DFT results

formula; space group; system; method; remark; result
strontium stannate; Imma; Ba_Sr, 25% Ba-doped; DFT (LDA); -; "strong optical absorption onset E_onset at 10 μm⁻¹ 3.128 eV; reflectance (589 nm) 16.78 %; refractive index at 589 nm 2.382; extinction coefficient at 589 nm 0.104; refractive index at 193 nm 2.483; extinction coefficient at 193 nm 0.831"
(110) Ti4Nb3 surface; I4/mmm; 9.2 Å slab; hybrid DFT (HSE06); -; mean density of states in a window of roughly ±0.2 eV centred on EF 1.106 states/eV per atom
Nb8SnAu3C4; Imm2; -; DFT-PBEsol; -; formation energy -0.52 eV atom⁻¹
HfPd2Au; P4/mmm; (110) surface, 9.7 Å film; TM; -; electron work function 4.59 eV
zirconium germanate; I41/amd; -; SevenNet-l3i5+D3(BJ) (machine-learned potential); -; "Voigt–Reuss–Hill shear modulus 80.33 GPa; VRH Young's modulus 212.5 GPa; elastic modulus C11 348.6 GPa; elastic modulus C12 75.82 GPa; elastic modulus C13 138.7 GPa; elastic modulus C33 416.4 GPa"
B2 CoGa; Pm-3m; Rh substituting for Ga, 1 in 16; DFT-PBEsol; -; ΔE_sub 1.16 eV
Co2Pt2Ni3; P-1; -; EAM (force field); -; V/N 11.8 Å3/atom
Sc3Ni7P4; C2/m; V_Sc[0] (16-fold site), 28-atom supercell; DFT (r2SCAN); -; mean density of states in a window of roughly ±0.4 eV centred on EF 0.579 states/eV per atom
SrRhNiGa2; I-4m2; Cu_Rh, substitution level 1/5; hybrid DFT (HSE06); -; ΔE_sub 1.78 eV
(101) Au4Cu surface; I4/mmm; 5.7 Å slab; DFT-PBEsol; -; calculated band gap 0.00 eV
La6Ir2CoAu; R3; Pt_Ir (next to 1 Co and 6 La), substitution level 1/6; SevenNet-l3i5 (machine-learned potential); -; ΔE_sub -0.76 eV
ε-Ag3Sn; Pmmn; -; WC; -; mean density of states in a window of roughly ±0.2 eV centred on EF 0.267 states/eV per atom
ordered Sn0.5Si0.25Ge0.25; P63mc; -; MACE-MPA-0 (machine-learned potential); -; bulk modulus 52 GPa
Cu4In3Sn; Pmm2; Ga substituting for In (site 2 of 3), 1 in 12; AM05; doubtful: it includes the strain energy of another functional's geometry; ΔE_sub -0.08 eV
(11-20) ordered W0.5Mo0.5Ge surface; P-6m2; 7.9 Å slab; optB88-vdW; doubtful: it includes the strain energy of another functional's geometry; specific surface energy 1.95 J/m²
vanadium diselenide; Cmce; free-standing 2D crystal, 1L nanosheet; rVV10; -; EA 5.38 eV